1. YMgRu3Zn intermetallic [R3m, No. 160]: r2SCAN crystal density 7.90 g/cm3, ΔE vs. competing phases 69 meV per atom, atomization energy per atom 4.55 eV/atom, electronic density of states at the Fermi level N(E_F) 0.82 per eV per atom
2. Bi4TeS5 [P21/c]: r²SCAN+rVV10 crystal density 6.69 g/cm3, ΔE vs. competing phases 25 meV per atom, atomization energy per atom 3.21 eV/atom
3. K2Ba3Nb2Re2O13 [I4/mmm]: r2SCAN crystal density 6.91 g/cm3, ΔE vs. competing phases 59 meV per atom, atomization energy per atom 5.89 eV/atom, electronic density of states at the Fermi level N(E_F) 0.09 per eV per atom
4. silver chromium fluoride (AgCrF7) [P21/c, No. 14]: r²SCAN+U+rVV10 crystal density 4.02 g/cm3, ΔE vs. competing phases 20 meV per atom
5. farringtonite-type Co3(PO4)2: r²SCAN+U crystal density 3.80 g/cm3, ΔE vs. competing phases -46 meV per atom; vs experiment: density = 3.8 g/cm³ (monoclinic)
6. titanium tantalum nitride (TiTa3N6) [P21/c, No. 14]: r2SCAN crystal density 10.44 g/cm3, ΔE vs. competing phases 57 meV per atom, atomization energy per atom 7.08 eV/atom, electronic density of states at the Fermi level N(E_F) 0.15 per eV per atom
7. bismuth nickel titanium oxide (BiNi2TiO6) [P31c, No. 159]: r²SCAN+U+rVV10 crystal density 6.93 g/cm3
8. bismuth chromium oxide (BiCrO3) [Ima2, No. 46]: r²SCAN+U crystal density 8.59 g/cm3, ΔE vs. competing phases 24 meV per atom; vs experiment: BiCrO3 (perovskite, C2/c): density = 8.715 g/cm³ (from unit-cell volume)
9. VSbO4Se [P21212, No. 18]: r²SCAN+U+rVV10 crystal density 5.14 g/cm3, ΔE vs. competing phases 370 meV per atom
10. barium yttrium tungsten arsenide (Ba3YWAs5) [C2/c, No. 15]: r2SCAN crystal density 5.58 g/cm3, ΔE vs. competing phases 85 meV per atom, atomization energy per atom 4.38 eV/atom
11. hafnium tin oxide (Hf2SnO6) [P21/c, No. 14]: r²SCAN+rVV10 crystal density 8.72 g/cm3, ΔE vs. competing phases 39 meV per atom, atomization energy per atom 6.96 eV/atom
12. yttrium scandium phosphide (Y3ScP4) [R-3m, No. 166]: r2SCAN crystal density 4.13 g/cm3, ΔE vs. competing phases 18 meV per atom, atomization energy per atom 5.55 eV/atom, electronic density of states at the Fermi level N(E_F) 0.08 per eV per atom
13. alpha-Zn3(PO4)2: r2SCAN crystal density 3.83 g/cm3, ΔE vs. competing phases -20 meV per atom, atomization energy per atom 4.74 eV/atom; vs experiment: density = 3.83 g/cm³ (monoclinic)
14. lithium manganese nitride (Li2MnN2) [Ibam, No. 72]: r2SCAN crystal density 3.21 g/cm3
15. Ga2TaO3 [P4/nmm]: r2SCAN crystal density 5.99 g/cm3, ΔE vs. competing phases 280 meV per atom, atomization energy per atom 5.51 eV/atom, electronic density of states at the Fermi level N(E_F) 0.18 per eV per atom
16. AgZn3ScSe5 [P3m1]: r²SCAN+rVV10 crystal density 5.58 g/cm3, ΔE vs. competing phases 24 meV per atom, atomization energy per atom 3.58 eV/atom